DFT results

Crystal	Space group	Theory	Result
intermetallic Y5Zn2Al	#140	DFT-r2SCAN	Al atomic magnetic moment μ(Al) 0.04 μ_B
Rh5Cu2GaB2	P4/mbm	DFT-r2SCAN	real part of the dielectric constant at a wavelength of 633 nm -0.80; imaginary dielectric function ε2(633 nm) 16
SrY5Te6 (strontium yttrium telluride)	#12	r2SCAN+rVV10	second-order elastic constant C44 52.1 GPa; second-order elastic constant C55 52.1 GPa; second-order elastic constant C66 32.7 GPa; second-order elastic constant C15 -27.4 GPa; second-order elastic constant C25 28.4 GPa; second-order elastic constant C35 -0.8 GPa
ordered Pt2Ge0.5Si0.5	#123	DFT-r2SCAN	Im ε_inter at ħω = 0.5 eV 23; Im ε_inter at ħω = 0.75 eV 13; Im ε_inter at ħω = 1 eV 12; Im ε_inter at ħω = 1.25 eV 16; Im ε_inter at ħω = 1.5 eV 18; Im ε_inter at ħω = 2 eV 16
Sc2Rh3Si5 (scandium rhodium silicide)	#15	DFT-r2SCAN	colour parameter L* 74; CIE a* 0.00; CIELAB b* 2; chroma (C*ab) 2
Rh2AuSi (rhodium gold silicide)	#123	DFT-r2SCAN	orbital-resolved DOS at EF for Rh 4d (eV⁻¹ per Rh atom) 0.70; orbital-resolved DOS at EF for Au 5d (eV⁻¹ per Au atom) 0.18; orbital-resolved DOS at EF for Si 3p (eV⁻¹ per Si atom) 0.15
NaCl2F8	C2/c	DFT-HSE06	calculated energy gap 1.3 eV
CuAg4S2 (copper silver sulfide)	#166	DFT-r2SCAN	magnitude of the S quadrupole coupling constant 1.72 MHz; highest S NQR frequency 0.858 MHz
Fe6O7F5	#6	DFT-HSE06	calculated minimum vertical gap between the valence and conduction bands 2.09 eV
intermetallic PdCu6Ga	#187	DFT-r2SCAN	real part of the dielectric constant at a wavelength of 633 nm -16; imaginary dielectric function ε2(633 nm) 19
BaNi2Si2 (barium nickel silicide)	#139	DFT-r2SCAN	average Ba Bader charge 1.28 e; average Ni Bader charge -0.59 e; average Si Bader charge -0.05 e
RbAg2VBr6	P1	DFT-HSE06	calculated energy gap 1.7 eV
Zn2MnSiO6	P21	r2SCAN+U	magnetic moment per atom 0.3 Bohr magnetons per atom
intermetallic Sr3Ag2In	#123	DFT-r2SCAN	spectral position of the reflectivity minimum 650 nm; minimum reflectance of the dip 44 %
intermetallic CoPt3Bi8	#10	r2SCAN+rVV10	electron occupation of the 6p subshell per bismuth atom 3.2; centre of gravity of the occupied Bi 6p states with respect to the Fermi energy -3.14 eV
Pb2HgF6 (lead mercury fluoride)	#71	DFT-r2SCAN	E_form -2.2 eV atom⁻¹
Rb2TlPaF8 (rubidium thallium protactinium fluoride)	#119	DFT-r2SCAN	V/N 19 Å³ per atom
MoCrGaC (molybdenum chromium gallium carbide)	#186	DFT-r2SCAN	real part of the dielectric constant at a wavelength of 633 nm 4.6; imaginary dielectric function ε2(633 nm) 20
NiSn2F6 (nickel tin fluoride)	#147	DFT-HSE06	calculated energy gap 4.7 eV
TaCoP2 (tantalum cobalt phosphide)	#62	DFT-r2SCAN	orbital-resolved DOS at EF for Ta 5d (eV⁻¹ per Ta atom) 0.49; orbital-resolved DOS at EF for Co 3d (eV⁻¹ per Co atom) 0.80; orbital-resolved DOS at EF for P 3p (eV⁻¹ per P atom) 0.16
SrLaTi2O6 (strontium lanthanum titanium oxide)	#7	DFT-HSE06	calculated energy gap 0.8 eV
Tl2NpI2Br4	#12	r2SCAN+rVV10	magnetic moment per atom 0.0 Bohr magnetons per atom
Ag3Sc2SnSe6 (silver scandium tin selenide)	#12	DFT-r2SCAN	C_abs/V of a small sphere in water (400–700 nm) 7.2 μm²/μm³; C_abs/V of a small sphere in water (700–1350 nm) 3.5 μm²/μm³
Y4As3Te	#194	r2SCAN+rVV10	DOS at EF with SOC 0.22 per eV per atom